With r²SCAN-D4//ωB97X-D3(BJ), we obtain for the gas-phase dissociative ionization e⁻ + SnMe3(OiPr) → SnMe2(OiPr)⁺ + CH3 + 2 e⁻ (remark: not checked against measurements) a thermochemical threshold E$_{th}$(0 K) of 9.08 eV.